{"compound": "LaZn3Si", "space_group": "I4mm", "method": "DFT (PBEsol)", "theoretical band gap Eg [eV]": 0.0}
{"compound": "N5OZr6", "space_group": "#12", "system": "(10-1)-oriented surface", "method": "r2SCAN meta-GGA", "surface energy per unit area [J m⁻²]": 1.5}
{"compound": "AgInTe4Zn2", "space_group": "#82", "method": "r2SCAN meta-GGA", "modulus of elasticity in shear [GPa]": 19, "E-modulus [GPa]": 50}
{"compound": "Mo15Se19", "space_group": "#167", "system": "(10-14)-oriented surface", "method": "r2SCAN meta-GGA", "r²SCAN ΔE_ads(H) [eV]": 0.15, "r²SCAN ΔE_ads(S) [eV]": -0.03, "r²SCAN adsorption energy difference ΔE_H* − ΔE_S* [eV]": 0.18}
{"compound": "AlCuTe4Zn2", "space_group": "#121", "method": "HSEsol", "formation energy per atom [eV per atom]": -0.5}
{"compound": "As4Ga3Ge", "space_group": "#121", "method": "r2SCAN+rVV10", "elongation of the Wulff shape": 1.07, "flatness of the Wulff polyhedron": 1, "percentage of total facet area from the dominant form in the equilibrium morphology [%]": 39, "mean specific surface energy of the Wulff polyhedron [J m⁻²]": 0.57, "nanoparticle formation energy (size 5 nm) [eV per atom]": -0.123, "ECS sphericity": 0.97}
{"compound": "Mg4Si4Sr3", "space_group": "#71", "method": "OFR2", "magnetic moment [μB per atom]": 0.0}
{"compound": "As2Fe2MgO9", "space_group": "#62", "system": "neutral missing O atom, oxygen-rich environment", "method": "r2SCAN+U", "E_form [eV]": 1.9}
{"compound": "Fe3GaNi4", "space_group": "#139", "method": "r2SCAN meta-GGA", "magnetic moment [μB per atom]": 1.4}
{"compound": "AuGd", "space_group": "#221", "method": "r2SCAN meta-GGA", "largest local moment [μ_B]": 7.18, "net magnetization [T]": 0.00, "absolute spin polarisation at the Fermi level [%]": 0.00, "energy change from FM to the most stable non-FM ordering [meV per magnetic atom]": -29}
{"compound": "NPt2Zr4", "space_group": "#227", "method": "r2SCAN meta-GGA", "elongation of the Wulff shape": 1, "flatness of the Wulff polyhedron": 1, "mean specific surface energy of the Wulff polyhedron [J m⁻²]": 2.151, "nanoparticle formation energy (size 5 nm) [eV per atom]": -1.029, "ECS sphericity": 0.99}
{"compound": "Al15As8AuBi8", "space_group": "#5", "method": "r2SCAN+rVV10", "cell volume per atom [Å³ per atom]": 27}